Crystal	Symmetry	Case	Theory	Remark	Result	lab value
Ga3InO6	P-1	(010)-oriented surface	the study of adsorption in HSE06 (starting from r2SCAN's structures)	-	energy of adsorption of OH from the Heyd–Scuseria–Ernzerhof (HSE06) functional 2.45 eV	-
IrY3O6	R-3	cobalt on the iridium site (Co_Ir)	r2SCAN, against HSE06's band edges	-	donor ionisation energy (EC − ED) 3.26 eV; acceptor ionization energy ΔEA from the valence band edge 0.92 eV; ionization energy of the deepest defect level, measured from the nearer band edge 1.37 eV	-
Nb2Bi2SrO9	Cmc21	-	r²SCAN	-	self-trapped hole level depth 1.68 eV; hole self-trapping energy 0.55 eV	-
OsMgO4	Cmmm	-	r2SCAN+rVV10	-	magnetic moment 0.00 μB per atom	-
TlDy2N	P63/mmc	-	r²SCAN	4f moments left out	magnetic moment 0.00 μB per atom	-
InY3	P63/mmc	(10-10)-oriented surface	PBEsol	-	E_surf 1.07 J m-2	-
Sc2AuAgO4	P-3m1	-	r²SCAN	without LO-TO splitting	highest optical phonon frequency at Γ 697 1/cm	-
Sn3MnAg8Te4S8	Fmm2	-	r2SCAN+rVV10	-	mean atomic volume 26.0 Å^3/atom	-
GaWTi2	Fm-3m	-	r²SCAN	-	modulus of rigidity 66 GPa; Young's modulus E 175 GPa	-
InAsS4	I-4	-	r2SCAN+rVV10	-	heat of formation -0.31 eV per atom	-
Sn2Nb3Hf3	R32	-	r²SCAN	-	mean atomic volume 20.1 Å^3/atom	-
Pb2BrClF2	P4/nmm	-	HSE06	-	computed VBM–CBM gap 3.75 eV	-
Ti2ScN	Cmmm	-	r²SCAN	-	heat of formation -1.02 eV per atom	-
HgRhLu2	P4/mmm	-	r²SCAN	-	mean atomic volume 21.1 Å^3/atom	-
La3Ga5SnO14	P321	neutral La vacancy, La-rich	r²SCAN	-	ΔEf 15.21 eV	-
InCe2O2	I4/mmm	-	HSE06	-	computed Eg (direct) 0.15 eV; density ρ 6.19 g/cc; signed distance to the hull of all other phases (positive above) 57 meV per atom	-
sarcopside Fe3(PO4)2	P21/c	(100) surface	r²SCAN	-	ionization energy 5.16 eV	-
antiperovskite InSc3N	-	-	PBEsol	-	heat of formation -1.23 eV per atom	-
SbPO2F6	P-1	(11-1) surface	r2SCAN+rVV10	-	E_surf 0.17 J m-2	-
Cd2OTe	I-42d	(103)-oriented surface	r²SCAN	-	E_surf 0.45 J m-2	-
In15Ir32ScB32	C2/m	(110)-oriented surface	r²SCAN	-	E_surf 1.33 J m-2	-
Be2Ge2AsP3	C2	-	r2SCANh	-	heat of formation -0.32 eV per atom	-
Y5Se3	Pnma	(100)-oriented surface	r²SCAN	-	E_vac − EF 3.03 eV	-
W7Ta	Im-3m	-	r2SCAN+rVV10	-	bulk modulus B0 312 GPa	-
W3Lu2O12	Pbcn	-	HSE06	-	computed VBM–CBM gap 6.29 eV	-
K2BaNb2O7	I4/mmm	-	r2SCAN+rVV10	-	elongation of the Wulff polyhedron 1; flatness of the Wulff construction 2.5; Wulff area fraction of the main facet family 58 %; ⟨γ⟩_Wulff 0.59 J m-2; E_form (5 nm NP) -2.856 eV per atom; degree of sphericity of the equilibrium crystal habit 0.76	-
InSiAs	Imm2	-	r2SCAN+rVV10	-	mean atomic volume 25.1 Å^3/atom	-
Nb2Ba4O9	P321	-	HSE06	-	computed Eg (direct) 5.33 eV; computed band gap including spin-orbit coupling 5.25 eV; density ρ 5.66 g/cc; signed distance to the hull of all other phases (positive above) -43 meV per atom	-
GaFe4Y3O12	I-42d	-	r2SCAN+U	-	maximum local magnetic moment 3.99 Bohr magnetons; Js 0.00 T; energy of the lowest non-ferromagnetic order relative to the ferromagnetic state -160 meV per magnetic atom	GaFe4Y3O12 (garnet, Ia-3d): saturation magnetisation = 0.03 T (293 K)
HfSiTe4	Cmc21	(010)-oriented surface	r2SCAN+rVV10	-	electron affinity (semilocal DFT) 4.15 eV; ionisation potential from a semi-local functional 4.62 eV	-
SrCaLaBiO6	Pc	-	HSE06	-	computed Eg (direct) 4.23 eV	-
double perovskite SnMgLa2O6	-	-	r2SCAN+U, at the ground state's structure	-	estimated energy of the trivalent cerium 5d state below the bottom of the conduction band 0.06 eV	-